First-principles data

Formula	System	Theory	Remark	Stable charge with the Fermi level at the VBM of amorphous InGaZn4O7 [e]	Stable charge with the Fermi level at the CBM of amorphous InGaZn4O7 [e]
nitrogen substituting for oxygen near the interface of amorphous Al<sub>2</sub>O<sub>3</sub> on amorphous InGaZn<sub>4</sub>O<sub>7</sub>	4-coordinated site (all Zn) in amorphous InGaZn<sub>4</sub>O<sub>7</sub>, 2.2 Å away from interface 1	HSE	one site in one model; shallow levels aren't counted; includes a wider rearrangement of the stack; a more oxidized form may be more stable	5	-1
O_i point defect near the interface of a-HfO<sub>2</sub> on a-InGaZn<sub>4</sub>O<sub>7</sub>	distance to interface 2 = 4.0 Å, in a-InGaZn<sub>4</sub>O<sub>7</sub>, CN(O) = 1 at q = +2, CN(Zn) = 4 at q = -2	HISS	one site in one model; shallow levels aren't counted	2	-2